First-principles data

According to HSE12, RbKGa2H2 (#8) (remark: doubtful: it includes the strain energy of another functional's geometry) has an energy of mixing from KGaH and RbGaH in the R-3m structure of 2.073 meV/atom.
According to hybrid DFT (HSE06), Rb3KGa4H4 (#6) (remark: doubtful: it includes the strain energy of another functional's geometry) has an energy of mixing from KGaH and RbGaH in the R-3m structure of 1.038 meV/atom.